Relaxed structures from a DFT study of interstitial O near the interface of amorphous HfO2 on amorphous In2O3

They can include metastable forms and reference structures, such as a clean host or a free molecule. Learned potentials proposed many of the starting structures, and made any amorphous part.

A periodic cell (Hf40In52O159), relaxed in r2SCAN:
251
Lattice="11 0 0 0 11 0 0 0 26.2338" pbc="T T T"
O 10.896 9.507 0.022
Hf 7.714 8.162 0.223
Hf 5.487 5.559 0.265
O 9.525 7.183 0.292
O 5.85 9.508 0.255
O 10.944 4.579 0.42
O 3.803 6.521 0.53
In 9.832 0.237 0.649
O 1.068 0.862 0.56
In 1.748 5.709 0.671
O 7.736 0.871 0.753
O 2.697 3.702 0.993
O 2.789 9.719 1.13
In 5.724 0.384 1.383
In 0.745 2.91 1.386
In 4.316 8.339 1.43
O 3.777 1.31 1.594
O 6.425 7.263 1.634
O 8.658 9.357 1.682
O 9.892 1.998 1.896
In 10.706 8.363 1.911
In 7.924 2.9 2.022
O 5.536 4.671 2.049
O 1.494 7.311 2.112
In 2.117 0.189 2.458
O 6.095 2.066 2.63
In 4.186 3.12 2.679
O 1.002 4.805 2.876
O 8.225 4.77 2.989
O 0.178 10.234 3.064
O 5.589 10.207 3.216
O 1.351 1.991 3.279
In 7.446 9.221 3.328
In 6.455 5.974 3.418
O 4.237 7.533 3.409
In 10.123 5.361 3.58
O 10.037 7.48 3.75
In 2.346 6.491 3.806
In 10.27 1.469 3.922
O 8.234 2.053 4.096
O 3.492 4.552 4.162
O 7.151 7.597 4.474
O 2.652 10.601 4.502
In 6.319 0.996 4.564
O 4.327 2.038 4.64
In 1.574 3.637 4.638
O 10.427 3.468 4.77
In 4.202 9.089 4.845
O 7.872 10.477 4.923
In 0.766 9.623 5.031
O 2.213 8.091 5.294
O 6.387 5.043 5.393
In 8.264 3.625 5.515
O 9.204 5.519 5.644
O 1.288 5.616 5.56
In 8.944 7.549 5.625
O 10.691 0.504 5.696
In 4.77 3.751 5.814
In 3.18 0.907 6.136
O 5.07 10.722 6.147
O 6.663 2.427 6.223
O 1.809 2.583 6.424
O 10.345 8.923 6.465
O 4.599 7.945 6.617
In 8.972 10.578 6.654
In 10.756 4.948 6.953
In 2.612 6.759 6.994
In 6.002 6.373 7.126
O 4.161 5.23 7.24
O 7.575 7.916 7.16
In 0.308 1.625 7.535
O 4.188 2.372 7.468
O 9.626 3.147 7.455
O 1.866 10.929 7.612
In 5.705 9.384 7.837
In 5.99 1.417 7.894
O 7.384 10.806 8.047
O 1.532 5.017 8.132
O 10.045 6.413 8.283
O 10.104 0.138 8.392
In 2.95 3.634 8.563
O 7.26 5.172 8.604
O 1.652 7.705 8.557
In 0.381 9.324 8.566
In 8.264 7.191 9.05
O 5.912 7.681 9.042
O 4.689 10.988 9.009
O 1.475 2.187 9.372
In 8.702 3.565 9.377
In 2.656 0.381 9.616
O 6.605 2.424 9.621
In 0.657 6.077 9.683
O 9.564 8.871 9.656
In 8.622 10.838 9.981
O 10.421 4.409 10.139
O 4.012 4.224 10.202
In 6.006 4.507 10.186
O 1.355 9.995 10.421
O 9.3 1.849 10.636
O 6.687 10.073 10.789
In 5.576 0.865 10.879
In 0.34 2.83 11.135
O 7.888 7.328 11.13
In 5.646 8.053 11.056
O 3.537 7.459 11.192
O 3.599 1.216 11.336
O 7.774 4.303 11.369
O 0.436 7.149 11.428
O 1.656 4.712 11.607
O 5.669 5.966 11.691
In 9.669 8.269 11.775
In 1.984 8.618 11.855
In 3.608 5.473 11.975
O 9.062 10.287 12.023
O 6.73 1.237 12.523
In 8.29 2.629 12.477
O 0.945 1.522 12.785
In 7.539 5.963 12.754
O 10.233 3.63 12.931
In 0.108 5.502 12.876
O 5.935 8.679 13.042
In 3.027 2.283 13.068
O 4.419 3.816 13.179
In 7.234 10.303 13.203
O 0.288 8.976 13.307
O 9.418 6.812 13.376
O 3.256 9.176 13.437
In 10.399 10.855 13.489
O 9.268 1.537 14.048
O 1.646 3.791 14.226
O 3.663 6.333 14.238
O 7.26 3.501 14.277
O 6.376 6.109 14.516
Hf 4.684 8.142 14.546
O 3.685 1.033 14.597
Hf 0.133 2.563 14.624
O 8.948 9.43 14.604
O 0.612 6.247 14.789
In 2.279 10.4 14.758
Hf 5.437 4.205 14.887
O 6.938 0.328 15.135
Hf 10.489 7.963 15.147
O 0.529 0.438 15.197
Hf 2.334 5.342 15.462
O 6.482 8.58 15.551
Hf 7.998 2.127 15.682
O 9.731 3.564 15.711
O 1.392 8.637 15.693
O 3.606 3.785 15.944
O 3.91 9.763 15.994
Hf 4.961 0.609 16.19
O 9.031 6.474 16.191
O 5.945 2.525 16.302
Hf 7.008 6.851 16.466
Hf 8.075 9.937 16.462
O 9.192 0.712 16.616
O 0.949 2.362 16.607
O 5.79 5.185 16.719
O 4.428 7.491 16.671
O 10.001 9.052 16.91
O 3.314 6.574 16.954
Hf 9.375 4.739 17.287
O 1.649 4.93 17.339
Hf 2.541 8.502 17.344
Hf 0.141 0.727 17.441
O 8.098 3.17 17.532
O 6.302 10.729 17.483
O 3.653 1.092 17.624
Hf 2.607 3.051 17.662
O 7.562 8.328 17.753
O 1.487 10.277 17.934
Hf 6.31 3.902 18.087
O 0.855 7.449 18.131
O 7.646 5.584 18.299
O 4.438 3.376 18.571
O 10.585 4.465 18.811
O 8.584 10.239 18.84
Hf 10.208 8.576 18.931
O 10.09 1.547 19.037
O 1.508 1.604 18.978
Hf 6.616 9.655 19.128
O 3.239 8.979 19.25
Hf 1.272 5.789 19.323
Hf 2.948 0.103 19.409
O 2.14 3.838 19.616
O 5.844 7.859 19.551
O 3.215 6.128 19.732
O 9.109 7.219 19.871
O 4.992 10.749 19.889
Hf 0.241 2.922 20.127
O 6.15 4.458 20.124
Hf 7.18 6.404 20.221
O 10.611 9.949 20.326
Hf 8.97 0.557 20.42
Hf 4.101 3.682 20.529
O 7.236 1.794 20.569
O 0.519 7.474 20.603
Hf 4.056 7.595 20.611
O 3.674 1.698 20.804
O 7.212 10.25 21.06
O 0.332 4.93 21.172
O 9.604 2.477 21.34
O 8.459 5.139 21.31
O 2.011 10.701 21.255
Hf 5.642 0.778 21.513
O 5.511 6.561 21.604
Hf 7.484 3.473 21.831
Hf 9.934 6.537 21.835
Hf 0.912 9.084 21.805
O 1.106 2.457 21.994
O 3.211 4.687 22.013
O 7.836 7.597 21.979
O 5.402 2.845 22.143
O 2.811 8.011 22.136
O 9.336 0.117 22.377
O 10.043 8.523 22.659
O 4.303 10.921 22.733
Hf 2.518 1.067 22.821
Hf 8.059 9.553 22.89
Hf 1.336 4.45 23.019
O 0.637 6.454 23.215
Hf 10.262 1.766 23.28
O 6.525 4.731 23.257
Hf 6.593 6.754 23.41
O 6.821 0.283 23.536
O 8.245 2.73 23.501
Hf 4.482 4.383 23.619
O 6.186 8.788 23.654
O 0.85 0.563 23.807
O 3.027 2.81 23.829
O 9.173 6.285 23.89
O 1.184 9.004 23.883
O 10.77 3.644 24.002
O 4.659 6.388 24.116
Hf 2.667 7.282 24.109
O 2.523 5.215 24.496
Hf 5.066 10.292 24.54
Hf 10.479 7.865 24.71
O 8.595 9.014 24.81
O 3.172 0.429 24.864
O 9.4 1.096 25.025
O 3.55 8.912 24.963
Hf 7.467 1.74 25.098
In 9.391 4.725 25.296
O 4.974 3.883 25.53
O 6.952 6.532 25.465
O 5.505 1.139 25.572
O 1.254 7.31 25.633
Hf 1.8 10.123 25.565
In 3.553 2.254 25.878
O 7.874 3.55 26.161

A periodic cell (Hf40In52O159, charge -1, net moment 1 μB), relaxed in r2SCAN:
251
Lattice="11 0 0 0 11 0 0 0 26.2338" pbc="T T T"
O 7.72 3.735 0.034
Hf 7.676 8.131 0.216
O 9.502 7.172 0.262
O 5.753 9.406 0.321
Hf 5.745 5.377 0.37
O 1.018 0.864 0.549
O 10.959 4.607 0.466
In 1.844 5.676 0.463
O 4.003 6.33 0.481
In 9.775 0.249 0.607
O 7.672 0.915 0.737
O 2.697 3.673 1.009
O 2.709 9.704 1.051
In 4.111 8.218 1.287
In 5.686 0.302 1.419
In 0.732 2.924 1.426
O 3.743 1.259 1.616
O 6.684 6.999 1.617
O 8.646 9.387 1.628
In 10.759 8.306 1.847
O 9.872 1.99 1.883
O 1.613 7.247 1.992
In 7.886 2.853 2.074
O 5.589 4.55 2.172
In 2.077 0.154 2.424
O 6.068 1.981 2.652
In 4.159 3.055 2.715
O 1.017 4.781 2.932
O 0.212 10.144 3.073
O 8.22 4.654 3.188
O 1.349 1.959 3.293
O 4.297 7.482 3.3
In 7.547 9.193 3.331
O 5.671 10.167 3.271
In 6.452 5.955 3.481
In 10.145 5.329 3.622
O 10.025 7.441 3.675
In 2.373 6.417 3.753
In 10.277 1.402 3.909
O 8.246 1.938 4.077
O 3.486 4.524 4.192
O 2.725 10.543 4.446
O 7.169 7.597 4.493
In 6.356 0.926 4.558
O 4.334 2.021 4.644
O 10.405 3.401 4.737
In 1.546 3.616 4.688
In 4.287 9.029 4.777
O 7.962 10.401 4.951
In 0.859 9.6 5.058
O 2.285 8.016 5.229
In 8.299 3.612 5.435
O 6.395 5.047 5.432
O 1.253 5.587 5.602
In 8.975 7.531 5.617
O 10.748 0.462 5.686
O 9.266 5.506 5.713
In 4.796 3.726 5.819
In 3.226 0.875 6.081
O 5.16 10.715 6.11
O 6.693 2.432 6.156
O 1.849 2.57 6.452
O 10.417 8.858 6.457
O 4.668 7.917 6.572
In 9.05 10.532 6.675
In 2.624 6.699 6.976
In 10.76 4.948 7.099
In 6.031 6.335 7.159
O 7.634 7.893 7.183
O 4.182 5.193 7.262
O 9.66 3.083 7.427
In 0.356 1.576 7.542
O 4.238 2.323 7.453
O 1.929 10.877 7.475
In 6.052 1.339 7.773
In 5.809 9.319 7.793
O 7.468 10.764 8.06
O 1.583 5.006 8.186
O 10.189 0.057 8.405
O 10.129 6.48 8.396
In 2.975 3.579 8.533
O 7.286 5.141 8.577
O 1.721 7.643 8.564
In 0.373 9.189 8.574
O 4.788 10.914 8.899
In 8.28 7.139 9.088
O 5.952 7.645 9.06
In 8.726 3.437 9.349
O 1.557 2.11 9.369
In 2.74 0.283 9.454
O 6.669 2.381 9.495
In 0.75 6.048 9.811
O 9.578 8.846 9.751
O 10.502 4.288 9.951
In 6.037 4.449 10.148
In 8.723 10.775 10.059
O 4.048 4.059 10.226
O 1.467 9.919 10.259
In 5.689 0.836 10.707
O 9.347 1.744 10.655
O 6.758 10.04 10.82
In 0.433 2.888 11.147
O 7.861 7.239 11.147
O 3.609 7.393 11.125
In 5.712 7.951 11.114
O 3.714 0.899 11.232
O 7.825 4.209 11.259
O 0.47 7.23 11.539
O 1.632 4.824 11.56
O 5.715 5.838 11.722
In 9.618 8.183 11.849
In 2.102 8.641 11.782
In 3.637 5.395 11.949
O 9.007 10.146 12.262
In 8.358 2.592 12.449
O 6.68 1.315 12.454
O 1.225 1.871 12.847
In 7.588 5.765 12.797
In 3.284 2.05 12.867
O 10.233 3.653 12.866
O 4.467 3.657 13.109
In 0.173 5.561 13.06
O 5.996 8.621 13.12
O 0.795 9.605 13.133
In 7.057 10.37 13.122
O 9.408 6.657 13.302
O 3.328 8.815 13.542
In 10.223 10.644 13.895
O 9.331 1.546 14.044
O 3.876 6.013 14.084
O 7.27 3.655 14.173
O 1.3 4.302 14.413
O 3.731 0.851 14.467
Hf 0.192 2.619 14.604
O 6.387 6.2 14.568
Hf 4.757 7.927 14.639
In 2.251 10.27 14.563
Hf 5.352 4.308 14.814
O 0.732 6.72 14.944
O 9.127 9.206 14.985
O 6.981 0.283 15.099
O 0.602 0.481 15.256
Hf 2.431 5.615 15.545
Hf 8.002 2.23 15.626
O 9.698 3.518 15.724
O 3.539 3.877 15.874
O 8.951 6.142 15.93
O 6.342 8.493 15.898
Hf 10.306 7.81 16.015
O 1.222 8.713 15.971
O 3.98 9.765 15.963
Hf 4.941 0.646 16.11
O 5.916 2.583 16.162
O 3.546 7.211 16.286
Hf 7.112 6.789 16.513
O 9.134 0.809 16.606
O 0.946 2.444 16.583
Hf 8.076 10.065 16.633
O 5.697 5.258 16.745
Hf 9.387 4.721 17.331
O 10.318 9.677 17.281
Hf 0.17 0.653 17.443
O 1.832 5.11 17.397
O 8.451 8.144 17.371
Hf 2.816 8.766 17.372
O 3.62 1.195 17.481
O 8.023 3.178 17.519
O 6.218 10.718 17.453
Hf 2.57 3.118 17.598
O 10.738 6.891 17.861
O 1.718 10.374 18.006
Hf 6.247 3.938 18.068
O 7.667 5.581 18.295
O 4.411 3.314 18.575
O 10.638 4.352 18.79
O 1.482 1.657 18.936
O 2.203 7.617 18.869
O 8.222 10.182 18.886
Hf 9.917 8.54 18.991
O 10.058 1.46 19.052
O 5.985 7.784 19.063
O 3.978 9.378 19.07
Hf 1.254 5.832 19.241
Hf 6.179 9.816 19.225
Hf 3 0.348 19.437
O 2.044 3.852 19.604
O 5.055 0.381 19.825
O 3.447 5.768 19.771
O 8.799 7.346 20.042
Hf 0.189 2.909 20.119
O 6.082 4.502 20.117
Hf 7.026 6.448 20.244
Hf 3.86 7.601 20.265
O 10.423 9.995 20.336
Hf 8.861 0.557 20.406
Hf 3.998 3.855 20.487
O 0.253 7.5 20.479
O 7.205 1.846 20.669
O 3.468 1.845 20.969
O 6.959 10.23 21.137
O 0.242 4.935 21.183
O 8.424 5.143 21.241
O 1.959 10.698 21.153
O 9.539 2.484 21.348
O 5.381 6.945 21.415
Hf 5.586 0.949 21.657
Hf 0.788 9.111 21.681
Hf 7.435 3.548 21.845
Hf 9.823 6.54 21.817
O 2.668 8.014 21.833
O 1.001 2.482 22.033
O 3.081 4.681 22.084
O 7.732 7.556 22.147
O 5.339 2.93 22.215
O 9.181 0.153 22.382
O 9.946 8.546 22.634
O 4.222 10.922 22.721
Hf 2.433 1.097 22.79
Hf 7.977 9.552 22.898
Hf 1.226 4.457 22.998
O 6.369 4.91 23.101
O 0.665 6.534 23.09
Hf 10.178 1.796 23.27
Hf 6.269 6.902 23.373
O 6.722 0.41 23.589
O 8.148 2.885 23.574
Hf 4.375 4.385 23.638
O 6.108 8.915 23.702
O 1.13 9.055 23.747
O 0.742 0.575 23.778
O 4.38 6.453 23.837
O 2.964 2.796 23.87
O 9.32 6.248 23.928
Hf 2.515 7.317 23.892
O 10.714 3.632 24.058
O 2.382 5.235 24.546
Hf 4.945 10.335 24.554
Hf 10.418 7.888 24.657
O 3.081 0.435 24.847
O 8.553 9.036 24.808
O 3.459 8.9 24.875
O 9.288 1.17 25.026
Hf 7.355 1.797 25.105
O 6.824 6.603 25.345
In 9.385 4.737 25.361
O 4.999 3.853 25.497
Hf 1.715 10.103 25.491
O 5.416 1.111 25.643
O 1.238 7.398 25.562
In 3.501 2.228 25.899
O 10.84 9.517 26.227

A periodic cell (Hf40In52O159, charge -1, net moment 1 μB), relaxed in r2SCAN:
251
Lattice="11 0 0 0 11 0 0 0 26.2338" pbc="T T T"
O 7.76 3.736 0.015
Hf 7.704 8.177 0.21
O 9.521 7.196 0.26
O 5.803 9.473 0.297
O -0.001 4.625 0.427
Hf 5.705 5.44 0.357
In 1.851 5.729 0.463
O 3.983 6.405 0.492
In 9.822 0.277 0.612
O 1.05 0.866 0.571
O 7.706 0.928 0.749
O 2.71 3.716 0.998
O 2.776 9.701 1.083
In 4.253 8.268 1.348
In 5.702 0.355 1.413
In 0.756 2.962 1.446
O 3.753 1.297 1.609
O 6.606 7.129 1.639
O 8.674 9.396 1.646
O 9.899 2.02 1.885
In 10.738 8.33 1.88
O 1.55 7.245 2.015
In 7.913 2.878 2.072
O 5.588 4.598 2.149
In 2.103 0.164 2.438
O 6.081 2.027 2.65
In 4.167 3.087 2.711
O 1.008 4.768 2.933
O 8.234 4.696 3.14
O 0.217 10.166 3.084
O 5.66 10.172 3.234
O 1.364 1.965 3.305
O 4.277 7.49 3.335
In 7.53 9.185 3.326
In 6.472 5.963 3.477
In 10.152 5.338 3.649
O 9.998 7.45 3.699
In 2.357 6.429 3.756
In 10.284 1.406 3.907
O 8.251 1.955 4.07
O 3.481 4.532 4.19
In 6.352 0.932 4.546
O 7.149 7.604 4.511
O 2.719 10.543 4.454
O 4.329 2.018 4.632
O 10.406 3.401 4.744
In 1.549 3.617 4.699
In 4.268 9.031 4.804
O 7.945 10.412 4.936
In 0.848 9.607 5.078
O 2.263 8.019 5.244
O 6.399 5.03 5.42
In 8.305 3.59 5.468
O 1.231 5.587 5.595
In 8.957 7.521 5.634
O 10.726 0.458 5.688
O 9.25 5.495 5.722
In 4.797 3.718 5.813
In 3.218 0.874 6.083
O 5.15 10.704 6.101
O 6.687 2.41 6.155
O 1.831 2.563 6.463
O 10.394 8.853 6.463
O 4.645 7.908 6.583
In 9.025 10.523 6.671
In 2.606 6.689 6.981
In 10.743 4.927 7.109
In 6.01 6.321 7.15
O 4.166 5.18 7.246
O 7.608 7.875 7.194
O 4.231 2.315 7.436
O 9.626 3.057 7.406
In 0.338 1.545 7.543
O 1.913 10.858 7.463
In 6.03 1.308 7.762
In 5.783 9.295 7.816
O 7.443 10.736 8.058
O 1.569 4.992 8.178
O 10.165 0.028 8.406
O 10.111 6.463 8.399
In 2.941 3.542 8.516
O 7.263 5.112 8.554
O 1.7 7.622 8.57
In 0.332 9.147 8.591
O 4.751 10.897 8.889
In 8.253 7.105 9.088
O 5.907 7.607 9.061
In 8.697 3.395 9.335
O 1.532 2.072 9.36
In 2.701 0.237 9.462
O 6.639 2.35 9.482
In 0.731 6.012 9.817
O 9.542 8.812 9.755
O 10.487 4.235 9.908
In 6.003 4.415 10.111
In 8.684 10.736 10.059
O 4.017 4.018 10.203
O 1.432 9.877 10.281
O 9.313 1.705 10.64
In 5.646 0.819 10.704
O 6.711 10.015 10.805
In 0.404 2.846 11.137
O 7.81 7.214 11.132
O 3.564 7.342 11.146
In 5.663 7.903 11.117
O 3.675 0.862 11.236
O 7.798 4.168 11.226
O 1.592 4.775 11.543
O 0.437 7.187 11.536
O 5.671 5.775 11.703
In 2.068 8.595 11.813
In 3.597 5.325 11.942
In 9.585 8.132 11.857
O 8.97 10.099 12.253
O 6.649 1.283 12.445
In 8.33 2.558 12.428
O 1.148 1.755 12.814
In 7.552 5.718 12.752
In 3.208 1.962 12.903
O 10.21 3.603 12.855
O 4.391 3.578 13.118
In 0.139 5.503 13.077
O 5.953 8.583 13.114
In 7.013 10.33 13.097
O 0.743 9.49 13.187
O 9.353 6.59 13.269
O 3.31 8.769 13.583
In 10.21 10.634 13.856
O 9.279 1.494 14.013
O 3.873 5.957 14.073
O 7.226 3.614 14.15
O 1.365 4.155 14.358
O 3.682 0.741 14.483
O 6.397 6.173 14.526
Hf 0.185 2.566 14.595
In 2.189 10.16 14.645
Hf 4.736 7.86 14.657
Hf 5.31 4.288 14.783
O 0.663 6.605 14.865
O 9.172 9.172 14.994
O 6.968 0.23 15.079
O 0.572 0.475 15.263
Hf 2.352 5.602 15.504
Hf 7.93 2.149 15.574
O 9.65 3.445 15.67
O 3.532 3.899 15.928
O 6.333 8.451 15.887
O 9.044 6.127 15.989
Hf 10.454 7.843 15.97
Hf 4.879 0.598 16.134
O 5.845 2.535 16.127
O 1.29 8.777 16.062
O 3.944 9.699 16.096
O 3.515 7.144 16.285
Hf 7.171 6.762 16.444
O 9.11 0.82 16.61
O 0.921 2.435 16.612
Hf 8.095 10.043 16.62
O 5.72 5.253 16.68
Hf 9.323 4.589 17.259
O 1.663 5.103 17.328
O 10.259 9.739 17.297
O 8.42 8.146 17.408
Hf 2.756 8.685 17.404
O 6.23 10.721 17.442
Hf 0.175 0.639 17.462
O 3.532 1.141 17.464
O 7.93 3.133 17.476
Hf 2.539 3.186 17.596
O 10.868 7.092 17.883
Hf 6.171 3.924 18.023
O 1.648 10.307 18.232
O 7.626 5.563 18.262
O 4.404 3.182 18.601
O 10.542 4.361 18.776
O 2.518 7.224 18.949
O 8.228 10.22 18.926
O 1.534 1.771 18.99
Hf 9.879 8.638 18.994
O 10.1 1.492 19.058
Hf 0.985 5.898 19.189
O 6.031 7.889 19.23
O 3.949 9.365 19.161
Hf 6.194 9.889 19.242
Hf 2.994 0.373 19.445
O 4.282 5.726 19.503
O 2.126 4.098 19.585
O 5.053 0.43 19.832
O 8.891 7.259 20.007
Hf 0.219 2.961 20.133
O 6.177 4.396 20.122
Hf 7.091 6.401 20.176
Hf 4.023 7.605 20.292
Hf 8.893 0.604 20.425
O 0.316 7.589 20.445
O 10.4 10.036 20.387
Hf 4.064 3.792 20.504
O 7.232 1.854 20.714
O 3.471 1.865 21.002
O 0.227 5.009 21.132
O 6.954 10.278 21.17
O 1.952 10.759 21.198
O 9.576 2.534 21.332
O 8.411 5.196 21.338
O 5.481 6.801 21.459
Hf 5.607 0.957 21.676
Hf 0.834 9.154 21.693
Hf 9.832 6.613 21.844
O 2.753 8.027 21.831
Hf 7.447 3.564 21.869
O 1.041 2.56 22.016
O 3.149 4.812 21.992
O 7.788 7.656 22.117
O 5.349 2.958 22.215
O 9.195 0.222 22.407
O 9.997 8.606 22.657
O 4.237 10.945 22.738
Hf 2.45 1.13 22.813
Hf 7.997 9.612 22.915
Hf 1.269 4.528 22.961
O 0.686 6.586 23.073
O 6.417 4.881 23.206
Hf 10.2 1.859 23.282
Hf 6.394 6.892 23.371
O 6.745 0.422 23.612
O 8.19 2.876 23.572
Hf 4.396 4.452 23.627
O 6.143 8.912 23.721
O 0.755 0.65 23.787
O 2.978 2.869 23.84
O 1.194 9.109 23.751
O 9.309 6.325 23.93
O 4.474 6.511 23.873
Hf 2.591 7.372 23.883
O 10.732 3.738 24
O 2.434 5.295 24.493
Hf 4.992 10.361 24.563
Hf 10.462 7.947 24.668
O 8.587 9.093 24.825
O 3.103 0.476 24.862
O 3.507 8.941 24.882
O 9.339 1.226 25.05
Hf 7.398 1.834 25.132
In 9.402 4.8 25.362
O 6.88 6.615 25.382
O 4.979 3.916 25.501
O 1.283 7.437 25.543
Hf 1.775 10.111 25.537
O 5.444 1.172 25.642
In 3.52 2.277 25.889
O 10.878 9.534 26.231

A periodic cell (Hf40In52O159), relaxed in r2SCAN:
251
Lattice="11 0 0 0 11 0 0 0 26.2338" pbc="T T T"
O 7.681 3.755 0.037
O 10.806 9.511 0.006
Hf 7.627 8.128 0.225
O 9.46 7.172 0.279
O 5.703 9.382 0.327
Hf 5.761 5.354 0.362
O 4.002 6.307 0.421
O 0.98 0.862 0.527
O 10.924 4.588 0.486
In 1.833 5.634 0.485
In 9.714 0.237 0.597
O 7.633 0.927 0.712
O 2.678 3.655 0.998
O 2.669 9.726 1.033
In 3.994 8.179 1.276
In 5.666 0.28 1.422
In 0.708 2.888 1.396
O 3.729 1.257 1.611
O 6.705 6.926 1.584
O 8.601 9.405 1.611
In 10.785 8.302 1.835
O 9.843 1.968 1.881
O 1.695 7.271 1.982
In 7.863 2.848 2.067
O 5.561 4.542 2.17
In 2.065 0.157 2.426
O 6.059 1.964 2.65
In 4.157 3.04 2.721
O 1.026 4.811 2.922
O 0.217 10.131 3.074
O 8.193 4.647 3.198
O 1.332 1.966 3.274
O 4.335 7.461 3.296
In 7.564 9.223 3.346
O 5.677 10.174 3.294
In 6.4 5.978 3.478
In 10.13 5.327 3.576
O 10.062 7.439 3.654
In 2.386 6.413 3.765
In 10.265 1.409 3.915
O 8.237 1.945 4.077
O 3.492 4.516 4.195
O 2.741 10.549 4.444
O 7.199 7.6 4.471
In 6.359 0.935 4.573
O 4.353 2.025 4.658
O 10.403 3.414 4.728
In 1.546 3.617 4.671
In 4.315 9.029 4.778
O 7.983 10.416 4.968
In 0.881 9.603 5.051
O 2.324 8.023 5.231
In 8.276 3.654 5.386
O 6.391 5.068 5.434
O 1.292 5.595 5.602
In 8.998 7.544 5.603
O 10.772 0.474 5.686
O 9.28 5.519 5.69
In 4.799 3.735 5.831
In 3.249 0.875 6.087
O 5.179 10.716 6.12
O 6.709 2.46 6.169
O 1.877 2.566 6.426
O 10.446 8.866 6.453
O 4.708 7.92 6.59
In 9.085 10.545 6.682
In 2.666 6.707 6.974
In 10.787 4.963 7.056
In 6.078 6.34 7.183
O 7.674 7.902 7.186
O 4.218 5.203 7.288
In 0.39 1.601 7.542
O 4.257 2.325 7.478
O 9.735 3.109 7.477
O 1.955 10.884 7.493
In 6.095 1.377 7.802
In 5.861 9.334 7.787
O 7.508 10.791 8.072
O 1.607 4.994 8.177
O 10.229 0.076 8.41
O 10.15 6.47 8.383
In 3.033 3.61 8.567
O 7.336 5.164 8.622
O 1.75 7.657 8.556
In 0.425 9.226 8.565
O 4.844 10.924 8.916
In 8.331 7.169 9.12
O 6.047 7.674 9.089
In 2.795 0.302 9.449
O 1.601 2.129 9.384
In 8.787 3.497 9.375
O 6.728 2.4 9.537
In 0.783 6.068 9.766
O 9.633 8.865 9.768
O 10.528 4.356 10.071
In 8.773 10.803 10.061
In 6.108 4.473 10.214
O 4.117 4.084 10.251
O 1.512 9.945 10.264
In 5.741 0.837 10.724
O 9.412 1.776 10.67
O 6.819 10.05 10.844
In 0.483 2.869 11.144
O 3.668 7.415 11.104
In 5.776 7.977 11.13
O 3.758 0.908 11.238
O 7.979 7.246 11.23
O 7.886 4.263 11.328
O 0.514 7.232 11.514
O 1.708 4.814 11.558
O 5.784 5.889 11.769
In 2.151 8.65 11.756
In 3.696 5.431 11.95
In 9.71 8.251 11.888
O 9.058 10.206 12.271
O 6.721 1.324 12.483
In 8.388 2.606 12.457
O 1.31 1.992 12.924
In 3.376 2.082 12.861
O 10.26 3.66 12.868
In 0.172 5.545 12.897
In 7.651 5.841 12.902
O 4.545 3.689 13.108
O 6.038 8.638 13.133
O 0.796 9.587 13.123
In 7.111 10.378 13.152
O 9.552 6.768 13.468
O 3.347 8.818 13.522
In 10.255 10.671 13.924
O 9.39 1.586 14.07
O 3.871 6.022 14.073
O 7.31 3.685 14.198
O 3.8 0.851 14.442
O 1.106 4.584 14.53
In 2.3 10.309 14.506
Hf 0.191 2.703 14.621
O 6.351 6.225 14.631
Hf 4.787 7.923 14.619
Hf 5.409 4.303 14.832
O 9.058 9.257 14.953
O 6.988 0.305 15.13
O 0.991 7.084 15.174
O 0.656 0.437 15.271
Hf 8.02 2.252 15.648
Hf 2.533 5.566 15.592
O 9.688 3.559 15.738
O 3.529 3.813 15.831
O 1.159 8.397 15.855
O 6.332 8.541 15.889
O 8.791 6.148 15.953
Hf 10.085 7.781 15.967
O 3.914 9.766 15.953
Hf 4.951 0.634 16.12
O 5.927 2.569 16.167
O 3.639 7.182 16.311
O 9.159 0.805 16.596
O 0.941 2.44 16.563
Hf 8.055 10.1 16.648
Hf 6.967 6.856 16.704
O 5.677 5.2 16.792
O 10.324 9.636 17.245
O 8.471 8.156 17.336
Hf 0.171 0.614 17.424
Hf 9.366 4.764 17.351
O 1.881 5.077 17.425
Hf 2.814 8.696 17.365
O 3.623 1.166 17.491
O 8.034 3.147 17.533
O 6.189 10.697 17.492
Hf 2.559 3.068 17.615
O 10.63 6.766 17.834
O 1.728 10.314 17.945
Hf 6.258 3.887 18.103
O 7.678 5.51 18.352
O 4.397 3.293 18.57
O 6.209 7.687 18.719
O 10.636 4.284 18.771
O 2.075 7.589 18.834
O 1.471 1.602 18.91
O 8.209 10.157 18.86
O 10.051 1.406 19.048
Hf 9.93 8.512 18.976
O 3.997 9.222 19.021
Hf 1.183 5.768 19.238
Hf 6.186 9.705 19.221
Hf 2.978 0.288 19.422
O 2.02 3.796 19.599
O 3.366 5.761 19.828
O 5.002 0.226 19.86
O 8.757 7.382 20.037
Hf 0.161 2.856 20.109
O 6.02 4.517 20.128
Hf 7.004 6.455 20.213
Hf 3.65 7.604 20.326
O 10.393 9.976 20.32
Hf 8.818 0.536 20.395
Hf 3.963 3.819 20.479
O 0.206 7.488 20.497
O 7.151 1.845 20.618
O 3.457 1.803 20.934
O 6.987 10.21 21.112
O 1.939 10.655 21.129
O 0.211 4.909 21.166
O 8.4 5.131 21.192
O 5.388 7.256 21.23
O 9.496 2.457 21.334
Hf 5.569 0.911 21.649
Hf 0.701 9.121 21.711
Hf 7.39 3.547 21.811
Hf 9.775 6.522 21.828
O 2.536 8.015 21.889
O 0.969 2.453 22.021
O 3.028 4.621 22.066
O 5.308 2.896 22.216
O 7.711 7.512 22.168
O 9.167 0.132 22.371
O 9.891 8.527 22.644
O 4.19 10.91 22.722
Hf 2.417 1.091 22.777
Hf 7.957 9.54 22.897
Hf 1.189 4.441 22.991
O 6.279 4.976 22.951
O 0.615 6.495 23.098
Hf 10.15 1.779 23.255
Hf 6.188 6.946 23.348
O 6.695 0.422 23.561
O 8.093 2.925 23.562
Hf 4.332 4.386 23.61
O 0.717 0.543 23.748
O 4.288 6.474 23.669
O 6.071 8.945 23.673
O 1.047 9.026 23.793
O 2.935 2.783 23.86
O 9.285 6.223 23.941
Hf 2.432 7.303 23.935
O 10.692 3.602 24.06
O 2.368 5.215 24.539
Hf 4.896 10.323 24.564
Hf 10.36 7.865 24.685
O 3.049 0.441 24.836
O 8.514 9.031 24.813
O 3.401 8.896 24.882
O 9.246 1.173 25.005
Hf 7.309 1.802 25.08
O 6.744 6.631 25.292
O 5.011 3.844 25.445
In 9.368 4.71 25.359
Hf 1.661 10.138 25.482
O 5.386 1.093 25.635
O 1.163 7.33 25.597
In 3.499 2.232 25.886
